Simulation summary

| Formula | Symmetry | System | Theory | Closest gold–sulfur distance, charge state 0 [Å] | Magnitude of the Au displacement from its lattice site for defect charge 0 [Å] | Closest gold–sulfur distance, charge state -1 [Å] | Magnitude of the Au displacement from its lattice site for defect charge -1 [Å] | Closest gold–germanium distance, charge state -3 [Å] | Magnitude of the Au displacement from its lattice site for defect charge -3 [Å] |
|---|---|---|---|---|---|---|---|---|---|
| Ge4Se3S | P-1, #2 | Au-on-Ge substitution, an ordered alloy, on the 2i site with 1 S + 2 Se neighbours at a mean 2.53 Å | r²SCAN+rVV10 | 2.33 | 0.86 | 2.43 | 0.85 | 2.49 | 0.36 |